Task: estimate the GGA-PBE result for Gd6S11 (C2, #5).
Answer: density ρ 5.80 g/cc, energy relative to competing phases 73 meV per atom and atomisation energy per atom 5.07 eV/atom

Task: estimate the r²SCAN result for MnNi2Al3 (P-3m1, #164).
Answer: largest site-resolved magnetic moment 3.36 μ_B, spontaneous magnetization 0.00 T, spin polarization ratio at the Fermi energy (absolute value) 0.0 % and magnetic energy difference ΔE = E_other − E_FM (lowest-energy other order) -30 meV per magnetic atom

Task: estimate the GGA-PBE result for Gd2OsB6 (Pmma, #51).
Answer: density ρ 9.58 g/cc, energy relative to competing phases -10 meV per atom, atomisation energy per atom 6.50 eV/atom and density of states at the Fermi level 0.07 per eV per atom

Task: estimate the r²SCAN+rVV10 result for CaBi2Cl2 (P-3m1, #164).
Answer: volume 31.1 Å3/atom

Task: estimate the r²SCAN+U result for Mn3TeO6 (R-3, #148).
Answer: calculated E_g^dir 1.62 eV

Q: What does r²SCAN+U+rVV10 give for Ni-lizardite (Ni3Si2O5(OH)4)?
A: The volume is 9.7 Å3/atom.

Task: estimate the r²SCAN result for Cs2HfO3 (Cmcm, #63).
Answer: volume 21.5 Å3/atom

Q: What does r²SCAN+U give for KBaNiO3 (P21/m, #11)?
A: The E_form is -1.77 eV/atom.